First-principles data

According to r2SCAN+D3(BJ)-ATM+SOC, Li incorporated on the Zn sublattice in Sc₃ZnAl₂ [P4/mmm] (1 out of 4) has a ΔE_sub of 0.85 eV.
According to DFT (LDA), I incorporated on the Se sublattice in Cu₅Se₂O [P2₁/m] (1 out of 8) (remark: doubtful: it includes the strain energy of another functional's geometry) has a ΔE_sub of -0.26 eV.
At the PET-OMat-S (machine-learned potential) level, C incorporated on the P sublattice (site 1 of 2) in MgSb₂P₂O₁₀ [P1] (1 out of 6) shows a ΔE_sub of 4.51 eV.
According to DFT-r2SCAN, Ga incorporated on the Ge sublattice in Y₂GeMoO₈ [I-4] (1 out of 4) has a ΔE_sub of 2.17 eV.
According to MACE-MPA-0 (machine-learned potential), Si incorporated on the Bi sublattice in cubic potassium bismuthide (1 out of 8) has a ΔE_sub of 2.54 eV.
According to DFT-HSE06, Ga substituting for Si in V3Si [C2] (1 in 8) (remark: doubtful: the cells may differ in a second way, such as a distortion that only some of them made, so their differences needn't come from the stated change) has a ΔE_sub of 1.42 eV.
According to DFT (LDA), P incorporated on the C sublattice in SrMo₂Si₂C [P4/mmm] (1 out of 4) (remark: doubtful: it includes the strain energy of another functional's geometry) has a ΔE_sub of 0.09 eV.
According to DFT-PBEsol, Zn incorporated on the Sn sublattice in Mg₉GaSn₂ [P4/mmm] (1 out of 8) has a ΔE_sub of 0.74 eV.
According to DFT-HSE06, Tl incorporated on the Al sublattice (site 2 of 4) in ScHf₃Al₈ [Cm] (1 out of 24) has a ΔE_sub of 1.73 eV.
According to MS-PBEl, Ir incorporated on the Hf sublattice in B1 hafnium carbide (1 out of 16) (remark: doubtful: it includes the strain energy of another functional's geometry) has a ΔE_sub of 4.68 eV.
According to DFT-PBEsol, Pd incorporated on the Pt sublattice in BaSrPt [F-43m] (1 out of 8) has a ΔE_sub of 0.63 eV.
At the DFT-PBEsol level, P incorporated on the Se sublattice (site 1 of 4) in HgZn₄SSe₄ [R3m] (1 out of 12) shows a ΔE_sub of 1.61 eV.
At the DFT-HSE06 level, P incorporated on the Bi sublattice in Hf₃Zr₃ZnBi₂ [P31m] (1 out of 12) shows a ΔE_sub of -1.41 eV.
At the DFT-PBEsol level, Ag incorporated on the Bi sublattice in Ti₆ZnBi [P-6m2] (1 out of 6) shows a ΔE_sub of 0.80 eV.
According to N12, As incorporated on the S sublattice (site 1 of 3) in ordered GeS₀.₅Se₀.₅ [P3m1] (1 out of 12) (remark: doubtful: it includes the strain energy of another functional's geometry) has a ΔE_sub of 0.61 eV.
At the DFT-HSE06 level, Te incorporated on the Se sublattice in Sc₂Se [P-3m1] (1 out of 9) shows a ΔE_sub of 1.41 eV.
At the r2SCAN+rVV10 level, Pb substituting for Sn in TlSnGaF6 [P3] (1 in 6) (remark: doubtful: it includes the strain energy of another functional's geometry) shows a ΔE_sub of -0.65 eV.
According to DFT (LDA), Cl incorporated on the I sublattice in AuI (gold(I) iodide) [Cmme] (1 out of 16) (remark: doubtful: it includes the strain energy of another functional's geometry) has a ΔE_sub of -0.08 eV.
At the r2SCAN+D3(BJ)-ATM level, Hg incorporated on the Ga sublattice in Mg₃Ga [Pmmn] (1 out of 8) shows a ΔE_sub of -0.35 eV.
At the SCAN+rVV10 level, Ge incorporated on the Al sublattice in ordered Mg₃Ga₀.₅Al₀.₅ [P4/mmm] (1 out of 4) (remark: doubtful: it includes the strain energy of another functional's geometry) shows a ΔE_sub of -0.46 eV.
At the SevenNet-0 (machine-learned potential) level, O incorporated on the N sublattice (site 2 of 2) in Ga₇N₂P₃As₂ [P1] (1 out of 4) shows a ΔE_sub of -2.35 eV.
At the DFT-r2SCAN level, Au substituting for Ni in Co5NiS8 [F-43m] (1 in 4) shows a ΔE_sub of 1.27 eV.
At the DFT-r2SCAN level, Si substituting for C (next to 6 Zr) in YZr3C2S2 [P3m1] (1 in 8) shows a ΔE_sub of 1.94 eV.
According to MS-PBEl, La incorporated on the Ba sublattice (17-fold site) in Ba₃Ag₈Ga₃ [P-1] (1 out of 6) (remark: doubtful: it includes the strain energy of another functional's geometry) has a ΔE_sub of -0.72 eV.